Computed values

vacant O site in low-density amorphous InGaZnO4 (mass density 5.53 g/cm³), 168-atom sample no. 4 by HISS + transition-state theory with r2SCAN prefactors (remark: a learned potential made the glass; not checked against measurements; corrected for the glass's own relaxation) => log10 of the defect diffusivity in cm²/s, charge +2, 100 °C -19.1, log10 of the defect diffusivity in cm²/s, charge +2, 200 °C -15.0, log10 of the defect diffusivity in cm²/s, charge +2, 300 °C -12.4, log10 of the defect diffusivity in cm²/s, charge +2, 400 °C -10.7
an O vacancy in amorphous In-Ga-Zn oxide (In:Ga:Zn = 2:1:2), 161-atom sample no. 7 by HISS + transition-state theory with r2SCAN prefactors (remark: a learned potential made the glass; not checked against measurements; the highest saddle's energy is only estimated) => log10 of the effective defect diffusivity in cm²/s at 100 °C, Fermi level at the conduction band minimum, including trapping at charge 0 -24.4, log10 of the effective defect diffusivity in cm²/s at 200 °C, Fermi level at the conduction band minimum, including trapping at charge 0 -19.2, log10 of the effective defect diffusivity in cm²/s at 300 °C, Fermi level at the conduction band minimum, including trapping at charge 0 -15.8, log10 of the effective defect diffusivity in cm²/s at 400 °C, Fermi level at the conduction band minimum, including trapping at charge 0 -13.4
O-vacancy defect in an a-Ga-Zn-O film composition of Ga:Zn = 5:1 (atomic), 174-atom sample no. 1 by r2SCAN + transition-state theory (remark: a learned potential made the glass; not checked against measurements; corrected for the glass's own relaxation; a lower path may be missing) => log10 of the defect diffusivity in cm²/s, charge +2, 100 °C -27.4, log10 of the defect diffusivity in cm²/s, charge +2, 200 °C -21.9, log10 of the defect diffusivity in cm²/s, charge +2, 300 °C -18.3, log10 of the defect diffusivity in cm²/s, charge +2, 400 °C -15.9
interstitial hydrogen in amorphous indium zinc oxide (In:Zn = 1:2), mean over samples by HSE06 + transition-state theory with r2SCAN prefactors (remark: a learned potential made the glass; the activation energy is too high, to judge by measurements) => log10 of the effective defect diffusivity in cm²/s at 100 °C, Fermi level at the conduction band minimum, including trapping at charge -1 -17.9, log10 of the effective defect diffusivity in cm²/s at 200 °C, Fermi level at the conduction band minimum, including trapping at charge -1 -14.3, log10 of the effective defect diffusivity in cm²/s at 300 °C, Fermi level at the conduction band minimum, including trapping at charge -1 -12.0, log10 of the effective defect diffusivity in cm²/s at 400 °C, Fermi level at the conduction band minimum, including trapping at charge -1 -10.4
interstitial hydrogen in amorphous indium zinc oxide (In:Zn = 1:3), 153-atom sample no. 4 by HSE06 (relaxed in HSE06) + transition-state theory with r2SCAN prefactors (remark: a learned potential made the glass; the activation energy is too high, to judge by measurements; the highest saddle's energy is only estimated) => log10 of the defect diffusivity in cm²/s, charge +1, 100 °C -14.7, log10 of the defect diffusivity in cm²/s, charge +1, 200 °C -11.8, log10 of the defect diffusivity in cm²/s, charge +1, 300 °C -10.0, log10 of the defect diffusivity in cm²/s, charge +1, 400 °C -8.7
interstitial hydrogen in amorphous indium zinc oxide (In:Zn = 5:1), mean over samples by HSE06 + transition-state theory with r2SCAN prefactors (remark: a learned potential made the glass; the activation energy is too high, to judge by measurements) => log10 of the defect diffusivity in cm²/s, charge +1, 100 °C -17.3, log10 of the defect diffusivity in cm²/s, charge +1, 200 °C -14.0, log10 of the defect diffusivity in cm²/s, charge +1, 300 °C -11.8, log10 of the defect diffusivity in cm²/s, charge +1, 400 °C -10.3
interstitial hydrogen in amorphous gallium zinc oxide (Ga:Zn = 1:1), 162-atom sample no. 2 by r2SCAN + transition-state theory (remark: a learned potential made the glass; the activation energy is too high, to judge by measurements) => log10 of the effective defect diffusivity in cm²/s at 100 °C, Fermi level at the conduction band minimum, including trapping at charge -1 -16.1, log10 of the effective defect diffusivity in cm²/s at 200 °C, Fermi level at the conduction band minimum, including trapping at charge -1 -12.9, log10 of the effective defect diffusivity in cm²/s at 300 °C, Fermi level at the conduction band minimum, including trapping at charge -1 -10.9, log10 of the effective defect diffusivity in cm²/s at 400 °C, Fermi level at the conduction band minimum, including trapping at charge -1 -9.5
interstitial hydrogen in amorphous indium zinc oxide (In:Zn = 2:1), 168-atom sample no. 2 by r2SCAN + transition-state theory (remark: a learned potential made the glass; the activation energy is too high, to judge by measurements) => log10 of the defect diffusivity in cm²/s, charge +1, 100 °C -18.9, log10 of the defect diffusivity in cm²/s, charge +1, 200 °C -15.1, log10 of the defect diffusivity in cm²/s, charge +1, 300 °C -12.6, log10 of the defect diffusivity in cm²/s, charge +1, 400 °C -10.9